1. MoSi2(110) surface step SiHCH3(a) → SiCH3(a) + H(a) (tetragonal phase, Mo/Si-terminated): optB88-vdW//rev-vdW-DF2 (remark: not checked against measurements) reaction energy (each species adsorbed separately) 0.12 eV